Crystal, Space group, System, Method, Remark, Formation energy [eV/atom]
SrMnTeO6, P312, -, BEEF-vdW, doubtful: it includes the strain energy of another functional's geometry, -1.88
Na10LiCuAs4, "P2/m, no. 10", -, optPBE-vdW, doubtful: it includes the strain energy of another functional's geometry, -0.43
LiBiF4, I41/a, -, DFT (PBEsol), -, -2.62
orthorhombic LuGaO3, -, -, hybrid DFT (HSE06), -, -2.81
Cu2AlGaO4, "Imm2, no. 44", -, LAK, doubtful: it includes the strain energy of another functional's geometry, -2.00
Sc3RuAg2, "P4/mmm, no. 123", -, AM05, doubtful: it includes the strain energy of another functional's geometry, -0.42
MgYIr4, "F-43m, no. 216", -, DFT (r2SCAN), -, -0.59
LaAg2Al2, "I4/mmm, no. 139", -, DFT (PBEsol), -, -0.37
Hf2Pt2InSb, "I-42d, no. 122", -, DFT (r2SCAN), -, -1.05
Ni6Au2Sn7Pb5, Pm, -, DFT (r2SCAN), -, -0.05
Zr2TiPd4Sb4, "I-42m, no. 121", -, PET-MAD-S 1.6 (machine-learned potential), -, -0.73
Ca4AsP7, "Cm, no. 8", -, DFT (PBEsol), -, -0.79
Ti2SiAsTe2, "P-4m2, no. 115", -, r2SCAN-L, doubtful: it includes the strain energy of another functional's geometry, -0.64
AgCu4Al2, "I4/mmm, no. 139", -, DFT (PBEsol), -, -0.15
GaAl3As3Sb, "P3m1, no. 156", -, hybrid DFT (HSE06), -, -0.46
Ti4MoWP4, "P4/m, no. 83", -, BLYP, -, -0.74
MgY2, Cmcm, -, DFT-LDA, doubtful: it includes the strain energy of another functional's geometry, -0.04
Ir2Pd2CoNi3Si4, "Fmm2, no. 42", -, r2SCAN+rVV10, -, -0.55
RhNiSi2, P4mm, -, DFT (PBEsol), -, -0.67
Sc3Mn2IrGe3, Amm2, -, DFT (PBEsol), -, -0.73
Mo4ReS8Se2, Cm, "sheet, 1 layer", r2SCAN+D3(BJ), -, -0.79
InGaAl8As4Sb6, "Pm, no. 6", -, DFT (PBEsol), -, -0.18
V5Mo4Rh, P4/mmm, -, r2SCAN+SOC, -, -0.18
Mg4Hf3ZrCu3AgIn4, "R3m, no. 160", -, PET-OMAD-S (machine-learned potential), -, -0.08